Simulation summary

With DFT-HSE06, we obtain for KFeH4P4O14 in P-1, #2 a calculated band gap of 4.41 eV.
Calculations on Ba8Nb15AsO48 in Cm, #8 with r2SCANh yield a calculated band gap of 3.54 eV.
Calculations on Na4MgSi2Se6 in C2, #5 with r2SCANh yield a calculated band gap of 3.88 eV. Experiment gives it a band gap of 2.85 eV (monoclinic).
With DFT-HSE06, we obtain for AgCu3Al4Se8 in P1, #1 a calculated band gap of 2.28 eV.
Calculations on PbZn3Ni36O40 in P-1, #2 with DFT-HSE06 yield a calculated band gap of 2.61 eV.
With HSE06+D3, we obtain for Zn3BeTe4 in P-43m, #215 a calculated band gap of 2.76 eV.
With DFT-HSE06, we obtain for alpha-MgSO4 a calculated band gap of 7.85 eV.
Calculations on CeMnTeO6 in P-31c with r2SCAN+U yield a calculated band gap of 0.29 eV.
Calculations on ZnGaSbTe in R3m, #160 with DFT-HSE06 yield a calculated band gap of 1.31 eV.
With HSE06+D3, we obtain for HgCdSeS in R3m, #160 a calculated band gap of 0.74 eV.
With DFT-r2SCAN, we obtain for Hf2NbTl in Cmcm, #63 a calculated band gap of 0.00 eV.
Calculations on Cu2GeTe2Se in Cmc21, #36 with DFT-HSE06 yield a calculated band gap of 0.43 eV.